{"formula": "second transition state (TS2) on the pathway in which H2PO4⁻ attacks Si(OSiH3)2(OH)-OSiH3 (a cluster representing SiO2) in water and breaks its Si–O bond", "case": "3 further explicit waters, etchant at 1 mol/L, associative path; at this point: Si-O breaks and H transfer", "xc": "B3LYP-D4/C-PCM", "length of the Si–O bond to the leaving group [angstrom]": 1.896, "imaginary frequency magnitude [cm⁻¹]": 688}
{"formula": "one Ag atom on a free-standing trigonal-prismatic (1H) MoS2 monolayer missing two adjacent S atoms from its upper face", "xc": "HSE06+rVV10 on r²SCAN+rVV10 geometries", "remark": "the same calculation in r2SCAN+rVV10 missed its lab check", "E_sheet + E_free atom − E_sheet+atom at the most stable site [eV]": 2.70, "energy at the penetration transition state, referenced to the free atom [eV]": 2.74, "energy at the most stable site relative to an adatom on the pristine sheet [eV]": -1.98, "transition-state energy for passing through the sheet, relative to an adatom on the pristine sheet [eV]": 3.46}
{"formula": "tetragonal tungsten disilicide", "sg": "I4/mmm", "case": "vacancy-mediated Na diffusion, replacing silicon, with a silicon-site vacancy as its partner", "xc": "r2SCAN", "remark": "not checked against measurements; may not be converged with the cell's size", "binding energy of the solute–vacancy pair (positive values mean binding) [eV]": -0.09}
{"formula": "H-covered Si(001)-2×1", "case": "reaction H* + H* → H2(g) (recombinative desorption; both atoms leave one Si atom) with both atoms from the first of two neighbouring top atoms that aren't dimerised (SiH-H and GeH-H), periodic surface cell, 2.36 nm²", "xc": "rev-vdW-DF2//r²SCAN+rVV10", "remark": "not checked against measurements; includes a rearrangement after desorption", "desorption energy of the gaseous product [eV]": -0.25}